{"formula": "LaYGe3", "sg": "#63", "xc": "HSE06", "remark": "doubtful: it includes the strain energy of another functional's geometry", "formation energy [eV per atom]": -0.8}
{"formula": "MgAs2", "sg": "#33", "xc": "TASK", "hole mass (harmonic mean over directions) [m_e]": 1.045}